| Compound | Space group | Case | Functional | Remark | Substitution energy [eV] |
|---|---|---|---|---|---|
| Y3ScO6 | R-3 | Ir substituting for Sc (site 1 of 2), 1 in 4 | HSE06 | doubtful: it includes the strain energy of another functional's geometry | 7.7 |
| ordered Hf₀.₇₅Zr₀.₂₅S₁.₇₅Te₀.₂₅ | P3m1 | Ta_Zr center, 1-in-4 replacement | HSE06+D3(BJ) | - | 1.9 |
| PdWP₂ | P6₃/mmc | C_P center, 1-in-16 replacement | HSE06 | - | 2.3 |
| TaNb2MoC2 | P3m1 | N substituting for C (next to 6 Nb), 1 in 8 | PBEsol | - | -1.2 |